Calculated properties

Cs<sub>3</sub>CeU<sub>2</sub>Te<sub>6</sub> (C2/m) by r2SCAN+rVV10 → magnetic moment 0.6 μB/atom
BaSn<sub>4</sub>Te<sub>5</sub> (Immm) by HSE → computed minimum direct band gap 0.81 eV, computed energy gap including spin-orbit interaction 0.60 eV, computed minimum direct band gap with spin-orbit coupling 0.60 eV
VW<sub>3</sub>Mo<sub>2</sub> (Cmmm) by r²SCAN → closest V–W contact distance 2.68 angstrom, closest W–Mo contact distance 2.68 angstrom, nearest-neighbour Mo–Mo distance 2.72 angstrom
AgTlPo (Pnma) by r2SCAN+rVV10 → mean atoms-in-molecules (AIM) basin volume for Ag 22.6 Å³, mean atoms-in-molecules (AIM) basin volume for Tl 30.2 Å³, mean atoms-in-molecules (AIM) basin volume for Po 35.2 Å³
Ag<sub>5</sub>AuSe<sub>4</sub> (C2/m) by r²SCAN → silver 4d occupation number per atom 9.8, normalized first moment of the occupied Ag 4d projected density of states about E<sub>F</sub> -4.27 eV, gold 5d occupation number per atom 9.4, normalized first moment of the occupied Au 5d projected density of states about E<sub>F</sub> -4.90 eV, selenium 4p occupation number per atom 4.7, normalized first moment of the occupied Se 4p projected density of states about E<sub>F</sub> -3.37 eV
K2Na2F5 (C2/m) by r²SCAN → electron effective mass along an axis tilted 8 degrees from [10−1] 31 m_e
Zn<sub>4</sub>InSn (F-43m) by r²SCAN → absorption cross section per particle volume (C<sub>abs</sub>/V) for a small sphere immersed in water, 400 to 700 nm 2.3 μm²/μm³, absorption cross section per particle volume (C<sub>abs</sub>/V) for a small sphere immersed in water, 700 to 1350 nm 0.59 μm²/μm³
UTm$_2$Na$_2$S$_6$ (C2/m, no. 12) by r²SCAN → V<sub>zz</sub>(Na) -0.185 ×10²¹ V/m², EFG asymmetry (Na) 0.22, Na NQCC (absolute value) 0.465 MHz, highest-frequency Na NQR line 0.234 MHz
LaAg<sub>2</sub>Zn (Cmcm) by r²SCAN → V<sub>zz</sub>(La) -0.28 ×10²¹ V/m², EFG asymmetry (La) 0.92, La NQCC (absolute value) 1.42 MHz, highest-frequency La NQR line 0.276 MHz, V<sub>zz</sub>(Zn) 2.20 ×10²¹ V/m², EFG asymmetry (Zn) 0.25
MnNiPdGa (F-43m) by r²SCAN → closest Mn–Ni contact distance 2.59 angstrom, closest Mn–Pd contact distance 2.59 angstrom, closest Ni–Ga contact distance 2.59 angstrom
AcPd<sub>2</sub>Al<sub>3</sub> (P6/mmm) by r²SCAN → bulk resistivity times mean free path along the axis where the product is largest 15.7 ×10⁻¹⁶ Ω m²
PdPt<sub>6</sub>Zn<sub>2</sub> (C2/m) by r²SCAN → palladium 4d occupation number per atom 9.3, normalized first moment of the occupied Pd 4d projected density of states about E<sub>F</sub> -3.05 eV, platinum 5d occupation number per atom 9.1, normalized first moment of the occupied Pt 5d projected density of states about E<sub>F</sub> -3.14 eV, zinc 3d occupation number per atom 10, normalized first moment of the occupied Zn 3d projected density of states about E<sub>F</sub> -7.20 eV
PdGa<sub>4</sub> (P-42<sub>1</sub>c) by r²SCAN → DOS at the Fermi level 0.33 per eV per atom
Ca<sub>5</sub>LaMg<sub>6</sub> (Immm) by r²SCAN → G 15.7 GPa, Young's modulus of elasticity 39.6 GPa, Poisson's ratio 0.26, density 2.13 g/cm^3, bulk modulus (K) 27.5 GPa, A<sub>U</sub> 3.3
CaMnSn (P4/nmm) by r²SCAN → absolute value of the spin moment μ<sub>S</sub> at the Mn site (SOC included) 4.13 μB
MgCd2WO6 (P21/c) by r2SCAN with spin–orbit coupling → magnitude of the valence-band spin splitting 0.00 meV, spin-splitting coefficient α<sub>VB</sub> 0.00 eV Å, spin-orbit-induced spin splitting in the conduction band 0.00 meV, coefficient α of the linear-in-k spin splitting in the conduction band 0.00 eV Å
SrRh<sub>2</sub>Si<sub>2</sub> (I4/mmm) by HSE → computed band gap 0.0 eV
YPt<sub>6</sub>Zn (P4/mmm) by r²SCAN → bulk resistivity times mean free path along the axis where the product is largest 12.3 ×10⁻¹⁶ Ω m²
ZrW2B4 (Immm) by r²SCAN → density of states at the Fermi energy including spin-orbit interaction 0.28 per eV per atom, E<sub>coh</sub> with spin-orbit coupling 7.11 eV per atom
LaCoS3 (Pnma) by r²SCAN → Co NQCC (absolute value) 27.7 MHz, highest-frequency Co NQR line 5.59 MHz
Ca2PtGeSi2 (Fmmm) by r²SCAN → bulk resistivity times mean free path along the axis where the product is largest 47.5 ×10⁻¹⁶ Ω m²
Y<sub>2</sub>Pd<sub>5</sub>Zn<sub>5</sub> (Pmmm) by r²SCAN → computed band gap 0.0 eV
K<sub>2</sub>NaIBr<sub>6</sub> (P-1) by r²SCAN → r²SCAN bandgap excluding SOC 1.89 eV
Li3AuSe2 (Ibam) by HSE → computed band gap 2.9 eV